Ni2Cu13 [P-1] | vdW-DF2 | calculated energy band gap: 0.00 eV
SrWO4 [C2/c], Pt substituting for W, 1 in 4 | hybrid DFT (HSE06) (remark: doubtful: it includes the strain energy of another functional's geometry) | energy of substitution: 11.13 eV
Ca5Ag4Zn(110) surface [P4/mmm], 10.3 Å film | DFT (r2SCAN) | work function φ: 2.88 eV
Sr2PdGe2(010) surface [C2/m], 8.8 Å film | r2SCAN+SOC | work function φ: 2.92 eV
Zr5BSn3 [P6_3/mcm], neutral vacant tin site (Va_Sn), 36-atom cell | DFT (r2SCAN) | DOS within ~0.4 eV of EF: 0.637 states/eV per atom
rubidium superoxide(010) surface [C2/c], 9.0 Å film | DFT (LDA) | work function φ: 3.78 eV
Mg5Zn3O8 [P2/m], silver dopant on a magnesium site (Ag_Mg) (site 3 of 3), 1 in 10 | DFT (r2SCAN) | cell parameter a: 5.250 Å | b-axis lattice constant: 3.002 Å | c lattice constant: 9.963 Å | mean dopant-site bond length (CN = 6): 2.247 Å | ΔV/V (per-atom volumes): 2.465 %
PdNi2Al3(110) surface [P4/mmm], 6.2 Å film | DFT-PBEsol | work function φ: 4.81 eV
In4GaP2As3 [C2], cadmium dopant on an indium site (Cd_In) (next to 3 As and 1 P), 1 in 12 | DFT (r2SCAN) | energy of substitution: 1.08 eV
La3UAs4 [Pm-3m] | r2SCAN+SOC | DOS within ~0.4 eV of EF: 0.797 states/eV per atom
MgPdGa [P-6m2] | r2SCAN+SOC (remark: doubtful) | DOS within ~0.4 eV of EF: 0.307 states/eV per atom
Ni3Co2Pt [Pm] | BEEF-vdW (remark: doubtful: it includes the strain energy of another functional's geometry) | ΔE_mix vs. P2/m NiPt and P2/m NiCo: 6.712 meV per atom